{"compound": "IrCo8", "space_group": "I4/mmm", "method": "r²SCAN", "magnetization M [Bohr magnetons per atom]": 1.79}
{"compound": "RbIrPoO6", "space_group": "P312", "method": "HSE", "magnetization M [Bohr magnetons per atom]": 0.22}
{"compound": "CoNi4Cu3", "space_group": "P3m1", "system": "(11-20) surface, 6.2 Å film", "method": "SOGGA", "magnetization M [Bohr magnetons per atom]": 0.52}
{"compound": "LaNiO6I", "space_group": "P312", "system": "(11-20) face, 10.4 Å slab", "method": "DFT-LDA", "magnetization M [Bohr magnetons per atom]": 0.11}
{"compound": "Mn2FeSn", "space_group": "F-43m", "system": "(110) face, 6.3 Å slab", "method": "r²SCAN+rVV10", "magnetization M [Bohr magnetons per atom]": 2.61}
{"compound": "VGaO3", "space_group": "P63/mmc", "system": "(10-10) surface, 10.9 Å film", "method": "r²SCAN", "magnetization M [Bohr magnetons per atom]": 0.40}
{"compound": "Pt4NiAu", "space_group": "P4/mmm", "system": "(110) surface, 7.8 Å film", "method": "GGA-PBEsol", "magnetization M [Bohr magnetons per atom]": 0.21}
{"compound": "Fe6Ga2Al", "space_group": "C2/m", "system": "(100) face, 7.9 Å slab", "method": "GGA-PBEsol", "remark": "doubtful: the cells may differ in a second way, such as a distortion that only some of them made, so their differences needn't come from the stated change", "magnetization M [Bohr magnetons per atom]": 1.56}
{"compound": "Cr3Fe", "space_group": "R-3m", "system": "(0001) face, 6.4 Å slab", "method": "GGA-PBEsol", "magnetization M [Bohr magnetons per atom]": 0.38}
{"compound": "NiAg2Cu4", "space_group": "I4mm", "system": "(100) surface, 4.1 Å film", "method": "GGA-PBEsol", "magnetization M [Bohr magnetons per atom]": 0.06}
{"compound": "CoNiGeSi", "space_group": "Pmm2", "system": "(110) face, 6.7 Å slab", "method": "GGA-PBEsol", "magnetization M [Bohr magnetons per atom]": 0.02}
{"compound": "Fe3Al2", "space_group": "Fdd2", "system": "(100) surface, 6.4 Å film", "method": "r²SCAN", "remark": "doubtful: the cells may differ in a second way, such as a distortion that only some of them made, so their differences needn't come from the stated change", "magnetization M [Bohr magnetons per atom]": 1.48}